First-principles data

## Ni2Co7Hf3 (R-3m, no. 166)
r²SCAN results
average volume per atom: 13.1 Å3/atom

## C17H12O4 (P-1, no. 2)
r2SCAN+rVV10 results
minimum H–O interatomic distance: 1.00 angstrom
minimum C–H interatomic distance: 1.08 angstrom
minimum C–O interatomic distance: 1.22 angstrom
minimum C–C interatomic distance: 1.37 angstrom

## La4RhPt2 (C2/m)
r²SCAN results
11 component of the elastic stiffness tensor in Voigt notation: 57.4 GPa
12 component of the elastic stiffness tensor in Voigt notation: 37.6 GPa
13 component of the elastic stiffness tensor in Voigt notation: 30.0 GPa
22 component of the elastic stiffness tensor in Voigt notation: 84.8 GPa
23 component of the elastic stiffness tensor in Voigt notation: 41.2 GPa
33 component of the elastic stiffness tensor in Voigt notation: 76.9 GPa

## Pu7O12 (R-3)
r2SCAN+U results
free-carrier plasma frequency: 0.30 eV
root-mean-square Fermi velocity: 0.27 ×10⁵ m/s
electrical resistivity times electron MFP: 167 ×10⁻¹⁶ Ω m²
smallest intraband plasma frequency: 0.27 eV
maximum plasma frequency: 0.33 eV
ρλ along the most favorable axis: 137 ×10⁻¹⁶ Ω m²

## MnRhPt3 (Cmcm)
r²SCAN results
Fermi-level density of states: 0.88 per eV per atom

## Al2Pd9Te (P4/mmm, no. 123)
r²SCAN results
unscreened Drude ħω_p: 2.94 eV
minimum unscreened ħω_p over polarizations: 2.67 eV
negative of the ratio of the real to the imaginary part of the permittivity at 633 nm: 0.16
solar absorptance of an opaque sample: 37 %
visible transmittance T_vis at a film thickness of 10 nm: 17 %
spectral width of the indefinite-permittivity range: 0.00 eV

## Ag5TeSe2 (I4/mmm, no. 139)
r2SCAN+rVV10 results
absorptive part ε_2 of the interband dielectric function averaged from 800 to 2500 nm: 6.9

## La4AuC (C2/c)
r²SCAN results
occupied C 2p band center relative to the Fermi level: -2.04 eV

## Cr3CoNa4O8 (C2/m, no. 12)
r2SCAN+U results
average volume per atom: 10.0 Å3/atom

## Pd4La3Si2 (C2/m, no. 12)
r²SCAN results
Fermi-level density of states: 0.66 per eV per atom

## Cs2Zn2O3 (C2/m)
r²SCAN results
formation energy: -1.47 eV/atom

## Al8Au4YSi (I4/mmm, no. 139)
r²SCAN results
wavelength of the dip in reflectivity: 530 nm
dip reflectivity R_dip: 43 %